Simulation summary

PtHfS<sub>2</sub>Se<sub>2</sub>, sheet / DFT-PBEsol (remark: doubtful) / CBM depth below vacuum 5.17 eV
CrOCl, sheet / optB86b-vdW / CBM depth below vacuum 5.04 eV
BiSbTe<sub>3</sub>, sheet, in-plane ε<sub>xx</sub> = ε<sub>yy</sub> = +2.4% / DFT-PBEsol / CBM depth below vacuum 4.74 eV
Bi<sub>2</sub>Te<sub>2</sub>Se, sheet / DFT-PBEsol / CBM depth below vacuum 4.28 eV